According to harmonic transition-state theory on r2SCAN+rVV10//rev-vdW-DF2, the bond scission of adsorbed CH2CH2OH that gives CH2CHOH* and H* on ruthenium (0001) (remark: the same calculation in rev-vdW-DF2 missed its lab check on barriers) has a base-10 logarithm of the forward reaction rate constant in s⁻¹ at 200 °C of 9.8, a base-10 logarithm of the forward reaction rate constant in s⁻¹ at 300 °C of 10.3, a base-10 logarithm of the forward reaction rate constant in s⁻¹ at 400 °C of 10.7 and a log10(k_rev/s⁻¹) at 300 °C, per site at unit coverages of 5.3.

At the HSE06 on r2SCAN geometries level, an O atom (bonded to 3 Zn; to 4 Zn without the defect; 1.63 Å from the defect) at interstitial H (charge -1; as a hydroxyl; nearest metals Zn at 2.5 Å, Zn at 2.5 Å, Zn at 2.6 Å, Ga at 2.7 Å and In at 2.8 Å) in amorphous indium gallium zinc oxide with an atomic ratio of In:Ga:Zn = 1:1:2 (remark: such values missed their lab check; a learned potential made the glass; metals trap two of the electrons, and in HSE06 such forms are almost never as stable as charge +1; includes a lasting rearrangement of the glass) shows a nuclear quadrupole coupling constant C_Q of ¹⁷O of -2.89 MHz.